DFT results

When aqueous-phase Si–N bond cleavage by H2O in the silicon nitride model cluster Si(NHSiH₃)(OH)₂-NHSiH₃ (3 additional explicit water molecules, pure water, associative mechanism) is calculated with ωB97M-V/C-PCM//B3LYP-D4 (remark: this method missed its lab check; the change with temperature is unreliable; ωB97M-V's Si-N barriers are far below those from measured etch rates), the log10 of the Eyring rate per bond in s⁻¹ (80 °C, in pure water) is -3.5 and the log10 of the Eyring rate per bond in s⁻¹ (160 °C, in pure water) is -2.5. We ran PBE0-D3(BJ)/SMD//B3LYP-D4 on the splitting of the Ge–H bond in GeH(GeH₃)₂–H (a cluster mimicking Ge) by molecular water under aqueous conditions (1 further explicit water, in pure water, direct path with no adduct) (remark: this method missed its lab check; the change with temperature is unreliable; ωB97M-V's barriers for Ge and SiGe are far above those from measured etch rates) and found that its log10 of the Eyring rate per bond in s⁻¹ (80 °C, in pure water) is -18.6 and its log10 of the Eyring rate per bond in s⁻¹ (160 °C, in pure water) is -14.0.